Simulation summary

compound  space group  theory  result
orthorhombic Sc2HfAu3  Cmmm, no. 65  r2SCAN  unscreened Drude plasma energy 5.15 eV; minimum unscreened ħω_p over polarizations 4.86 eV; lowest volume plasmon energy E_p 12.23 eV; localized surface plasmon resonance quality factor −ε_1/ε_2 at 633 nm 0.40; percentage of solar radiation absorbed by an opaque slab 43 %; luminous transmittance of a 10 nm thick film 53 %
tetragonal LaRhPtP  P4/nmm, no. 129  r2SCAN  DOS at the Fermi level 0.55 per eV per atom
GaAl8  I4/mmm  r2SCAN  interband contribution to ε_2 at 3 eV 7.1; interband contribution to ε_2 at 5 eV 1.3
monoclinic SrIn4  C2/m, no. 12  r2SCAN  cell volume per atom 28.5 A^3/atom